DFT results

Calculations on a Mg dopant on an Al site next to a C dopant on a N site in AlN (charge +1, spin 1/2, about C1 symmetry, nucleus: C with 1 N at 1.59 Å, 3 Al at 1.93 to 2.25 Å and 1 Mg at 2.37 Å, part of the defect and with the most spin) with HSE06 (remark: this charge is never the stable one) yield a principal ¹³C hyperfine coupling constant of smallest magnitude of 1.55 MHz, an intermediate-magnitude principal value of the ¹³C hyperfine tensor of 2.97 MHz, a principal ¹³C hyperfine coupling constant of largest magnitude of 186 MHz and a part of the ¹³C hyperfine constant a_iso due to core-electron spin polarization of -69.9 MHz.
With PBEsol ΔSCF on r2SCAN+rVV10 geometries, we obtain for a C atom (bonded to 2 H, O and C) of intact adsorbed EtOH on F-terminated monoclinic HfO2(001) (7.6 bridging F/nm²) (at a coverage of 0.95/nm²) (remark: not checked against measurements; one of several forms of this termination; the surface is metastable, as it has a lower form) a C 1s XPS binding-energy shift from gaseous ethanol C bonded to 2 H, O and C of -0.05 eV.